* SiO2 (amorphous, 4.1 surface OH per nm²), Hf atom (bonded to 4 O, and to O of the surface) of intact adsorbed Hf(OiPr)4, at a coverage of 0.34/nm²: r2SCAN ΔSCF on r2SCAN+rVV10 geometries (remark: its lab check passed, but had no case like this; one small patch, and a learned potential made the glass; the surface is metastable, as it has a lower form; its calibration, in a metal, may not carry over; at best metastable, as a reacted form is lower; less sure for a transition metal in a compound) E_B(Hf 4f7/2) (adsorbate-free surface E_vac = 0, calibrated to one experimental line) 21.39 eV
* wet-etch step in which H3PO4 and H3O⁺ in water jointly break the Si-O bond of the SiO2 cluster model SiF3-OSi(OH)3, 3 extra explicit water molecules, etchant 1 M with components pre-complexed, second non-lowest alternative, associative route: PBE0-D3(BJ)/SMD//B3LYP-D4 (remark: this method missed its lab check) largest free energy barrier at 25 °C measured from the reactants or any preceding minimum 66.4 kJ/mol
* amorphous 1:3:6 indium-gallium-zinc oxide, O atom (bonded to 4 Zn; 3.78 Å from the defect) at an O vacancy with one H 4.0 Å away (charge -1; as H on metal; the missing O was bonded to 2 Ga and 2 Zn; the metals nearest to the vacant site are Ga at 1.3 Å, Zn at 1.8 Å, Zn at 2.0 Å, Zn at 3.1 Å and Ga at 3.6 Å): r²SCAN (remark: such values missed their lab check; a learned potential made the glass; metals trap two of the electrons, and in HSE06 such forms are almost never as stable as charge +1; includes a lasting rearrangement of the glass) nuclear quadrupole coupling constant C_Q of ¹⁷O 1.87 MHz, η_Q 0.73
* an antiparallel bilayer of CdI2-type CaBr2 in AbC AcB stacking, sites lettered from the bottom, anions in capitals: LDA (remark: not checked against measurements) spacing of the atomic planes bounding the van der Waals gap 2.982 Å, ΔV (top vacuum − bottom vacuum) -41.4 mV, interlayer shear mode (SM) frequency for rigid layers 16.2 cm⁻¹, rigid-layer breathing mode frequency 31.7 cm⁻¹, V_top − V_bottom (mean electrostatic potential at each layer's atoms) -40.2 mV
* Ru(CH2CHCHCH2)(CO)3* → Ru(CH2CHCHCH2)(CO)2* + CO* on CH2CHCHCH2/Ru(0001) (CH2CHCHCH2 precoverage = 1.9 nm⁻²), A = 1.59 nm²: optB88-vdW//rev-vdW-DF2 (remark: the same calculation in rev-vdW-DF2 missed its lab check on clean surfaces' barriers; a ligand is bound by another atom than usual) activation barrier relative to the adsorbed reactant 0.33 eV
* cubic titanium monocarbide (Fm-3m, #225), Ar interstitial, alternative low-energy site, Ar kicks out a host C atom and occupies its site, coordinated by 6 Ti and 13 C, 0.06 Å from the nearest ideal C position, with host C displaced off-lattice: r²SCAN QTAIM atomic charge q(Ar) -0.24 e, volume of the Ar atom's Bader basin 14.1 Å^3
* an adlayer of NH on Rh(100), 1.16 nm² cell: rev-vdW-DF2 (remark: the surface itself rearranges) integral formation energy per adsorbate at 12.0 nm⁻², NH3(g)/H2(g) references 0.30 eV, integral formation energy per adsorbate at 13.8 nm⁻², NH3(g)/H2(g) references 0.37 eV
* CH3CH(a) → CH3(a) + CH(a) at the Al-terminated NiAl(100) surface: optB88-vdW//rev-vdW-DF2 (remark: the same calculation in rev-vdW-DF2 missed its lab check) activation barrier relative to the adsorbed reactant 1.97 eV
* hexagonal lanthanum(III) oxide (P-3m1, #164), defect pair of a Si dopant on a La site and a Hf dopant on a La site, charge +2, at a 4-fold site of O, C1 but nearly Cs symmetry, local vibrational mode: the 2nd highest of 4 found about its light atoms: r²SCAN (remark: its lab check passed, but had no case like this) ²⁸Si→³⁰Si isotope shift of the harmonic frequency for the defect's Si atom -12.9 cm⁻¹
* amorphous 1:2:1 indium-gallium-zinc oxide, O atom (bonded to 1 In, 2 Ga and 1 Zn; 3.21 Å from the defect) at an O vacancy (charge 0; the missing O was bonded to 1 In and 2 Ga; nearest metals Ga at 1.6 Å, Ga at 1.6 Å, In at 2.9 Å, Ga at 3.1 Å and Zn at 3.1 Å): HSE06 on r2SCAN geometries (remark: such values missed their lab check; a learned potential made the glass) nuclear quadrupole coupling constant C_Q of ¹⁷O 1.71 MHz
* inward F diffusion at W(110), 1.8 F/nm², most stable site at depth ≤ 2.15 Å → most stable site at 2.15–4.3 Å depth: BEEF-vdW on rescaled rev-vdW-DF2 geometries (remark: not checked against measurements; not the effective barrier, as the route passes a lower minimum that would trap the atom) transition-state energy relative to the initial state, excluding zero-point energy 1.52 eV
* amorphous In-Zn oxide (In:Zn = 2:1), O atom (bonded to 4 In; 3.13 Å from the defect) at an O vacancy (charge 0; the missing O was bonded to 3 In; nearest metals In at 1.3 Å, In at 1.7 Å, In at 3.4 Å, Zn at 3.5 Å and In at 3.5 Å): HSE06 on r2SCAN geometries (remark: such values missed their lab check; a learned potential made the glass; the structure isn't a minimum in HSE06; it may ionize in a larger cell; includes a lasting rearrangement of the glass) nuclear quadrupole coupling constant C_Q of ¹⁷O 2.78 MHz
* pristine monoclinic HfO2(-111), F atom (bonded to C, and to Hf of the surface) of intact adsorbed hexafluorobutadiene, at a coverage of 0.76/nm²: r2SCAN ΔSCF on r2SCAN+rVV10 geometries (remark: its lab check passed, but had no case like this; at best metastable, as a reacted form is lower) E_B(F 1s) (adsorbate-free surface E_vac = 0, calibrated to one experimental line) 691.69 eV
* F dopant at the O site of amorphous Ga-Zn-O with cation ratio Ga:Zn = 2:1, mean over sites, E_F = E_c, versus ½F2 and ½O2: HSE06 (remark: a learned potential made the glass; not checked against measurements) E_f (q = +1) -0.06 eV, E_f (q = -1) 0.46 eV
* cubic zirconium mononitride (Fm-3m, #225), constant hydrostatic P = 4 GPa, tension ∥ [111], other σ_ij relaxed, σ and ε referenced to the state under P alone: r²SCAN (remark: past the first instability in r2SCAN) true stress at 22.5% tensile strain 70.5 GPa, true stress at 25% tensile strain 76.5 GPa, true stress at 27.5% tensile strain 81.9 GPa, true stress at 30% tensile strain 86.7 GPa, true stress at 32.5% tensile strain 90.9 GPa, true stress at 35% tensile strain 94.5 GPa
* clean rutile-type GeO2(110), etch step *GeCl + HCl(g) → *GeCl-Cl + H (on 1 O) (HCl splitting its H-Cl bond; once the site has reacted with 1 HCl), in-plane cell area of 1.07 nm²: HSE06-D3(BJ)//r2SCAN+rVV10 (remark: not checked against measurements; other bonds change too; sensitive to the slab's thickness) product energy relative to the separated reactants -1.48 eV
* the reaction Si3H8* + F* → SiH3SiH2SiH2* + HF* on Mo/Si-terminated tetragonal MoSi2(110): harmonic transition-state theory on r2SCAN+rVV10//rev-vdW-DF2 (remark: the same calculation in rev-vdW-DF2 missed its lab check on barriers; an adsorbate has partly split) base-10 logarithm of the per-site forward rate constant in s⁻¹ at 200 °C and unit coverages -0.5, base-10 logarithm of the per-site forward rate constant in s⁻¹ at 300 °C and unit coverages 1.9, base-10 logarithm of the per-site forward rate constant in s⁻¹ at 400 °C and unit coverages 3.6
* aqueous-phase hydrolysis of the Si-O linkage by H3O⁺ in the SiF3-OSi(OH)3 cluster representing SiO2, 4 additional explicit H₂O, etchant at 1 mol L⁻¹, associative reaction path: r2SCAN-D4/SMD//B3LYP-D4 (remark: this method missed its lab check; in ωB97M-V/SMD it lies below a neighboring minimum, so is no barrier from that side; probably too high, as the hydronium must stay beside the bond) G(TS2) − G(separated reactants) for H transfer at 25 °C 24.2 kJ/mol
* orthorhombic titanium disilicide (Cmcm, #63), C interstitial, another low-energy site, C coordinated by 3 Si and 2 Ti, 1.77 Å from the closest ideal Ti lattice site: r²SCAN QTAIM atomic charge q(C) -2.54 e, volume of the C atom's Bader basin 12.7 Å^3
* HfZrO4 (Pc), N on O's site next to Si on Hf's site, polar orthorhombic phase, Hf and Zr in alternate (001) planes, charge +2, at a 4-fold site of O, C1 symmetry: r²SCAN length of the defect's N-O bond 1.371 Å, average distance between the defect Si atom and 3 neighboring O atoms 1.649 Å, total magnetic moment (spin contribution) 1 Bohr magnetons
* gas-phase dissociative electron attachment e⁻ + P(NH2)(OtBu)2 → P(OtBu)2⁻ + NH2: B2GP-PLYP-D3(BJ)//ωB97X-D3(BJ) (remark: not checked against measurements) thermochemical threshold at 0 K 2.98 eV
* CN(ads) on N-precovered Ir(111) with an N areal density of 5.8 × 10^14 cm⁻², A = 1.03 nm²: rev-vdW-DF2 nearest surface Ir distance from adsorbate C 1.96 Å, internal C-N bond length of the adsorbate 1.17 Å
* 4H-SiC(0001) passivated with one OH group per surface silicon, band of the O-H stretch of weakly hydrogen-bonded OH bonded to Si (one mode per cell) at the reacting site after the step O-H* + Hf(NMe2)4 → O-Hf(NMe2)3* + HNMe2, simulation cell of 1.0 nm²: r2SCAN+rVV10 (remark: not checked against measurements; an idealized termination; the product may have lower forms) out-of-plane IR intensity per cell 20 km/mol
* non-crystalline Al3O3N, one Ne atom: r2SCAN on r2SCAN+rVV10 geometries (remark: not checked against measurements; a learned potential made the glass) E_sol (most stable site, vs. free gas, < 0 if bound, median of 5 cells) 0.75 eV